| compound | symmetry | method | result |
|---|---|---|---|
| SrCa2 | I4/mmm | r2SCAN meta-GGA | Im ε_inter at ħω = 3 eV 1.7; Im ε_inter at ħω = 5 eV 2.3 |
| Ca4Ni2RhC5 | C2/m | r2SCAN meta-GGA | Im ε_inter at ħω = 0.5 eV 4.8; Im ε_inter at ħω = 0.75 eV 10; Im ε_inter at ħω = 1 eV 7.4; Im ε_inter at ħω = 1.25 eV 10; Im ε_inter at ħω = 1.5 eV 9.5; Im ε_inter at ħω = 2 eV 12 |
| Sc6PN2S3 | C2/m | r2SCAN meta-GGA | Im ε_inter at ħω = 0.5 eV 55; Im ε_inter at ħω = 0.75 eV 22; Im ε_inter at ħω = 1 eV 8.5; Im ε_inter at ħω = 1.25 eV 5.6; Im ε_inter at ħω = 1.5 eV 6.5; Im ε_inter at ħω = 2 eV 4.5 |
| TaNbMoFe | F-43m | r2SCAN meta-GGA | Im ε_inter at ħω = 3 eV 23; Im ε_inter at ħω = 5 eV 15 |